Calculated properties

MACE-MPA-0+D3(BJ) (machine-learned potential) gives YLiTe₂ (I4₁/amd, no. 141) a bulk elastic modulus of 39 GPa.
DFT-PBEsol gives YMgNO (P4/mmm, no. 123) a bulk elastic modulus of 158 GPa.
DFT (LDA) predicts that Si₂Ge₃C (Imm2, no. 44) has a bulk elastic modulus of 107 GPa.
DFT-PBEsol gives lonsdaleite (carbon) (P6₃/mmc, no. 194) a bulk elastic modulus of 451 GPa. Experiment gives C (diamond, Fd-3m) a bulk modulus of 420 GPa (single crystal).
MACE-MPA-0 (machine-learned potential) gives Ca₂PSb₂ (Immm, no. 71) a bulk elastic modulus of 49 GPa.
PET-OMat-S (machine-learned potential) predicts that ZnCuZrHf (P4mm, no. 99) has a bulk elastic modulus of 112 GPa.
DFT-PBEsol predicts that Zr3Ti3Si2P (P-62m) has a bulk elastic modulus of 154 GPa.
EAM (force field) predicts that NiPd₅ (P4/mmm, no. 123) has a bulk elastic modulus of 181 GPa.
DFT-PBEsol gives SrAgP (P-6m2) a bulk elastic modulus of 64 GPa.
PET-OMat-S (machine-learned potential) gives PdSr₃Ba (I4mm, no. 107) a bulk elastic modulus of 14 GPa.
DFT-PBEsol predicts that LuGaO3 (R32) has a bulk elastic modulus of 183 GPa.
DFT-PBEsol predicts that Al₅RhCa (P4/mmm, no. 123) has a bulk elastic modulus of 87 GPa.
DFT-PBEsol gives Sn₂ZrSiO₈ (Cmm2, no. 35) a bulk elastic modulus of 216 GPa.
PET-MAD-S 1.6 (machine-learned potential) predicts that Zn₃MgSe₃Te (R3m, no. 160) has a bulk elastic modulus of 53 GPa.
PET-OMat-S (machine-learned potential) gives GaAl₄Ni (P4/mmm, no. 123) a bulk elastic modulus of 86 GPa.
SevenNet-0 (machine-learned potential) gives TiHf₂N (P6₃/mmc, no. 194) a bulk elastic modulus of 137 GPa.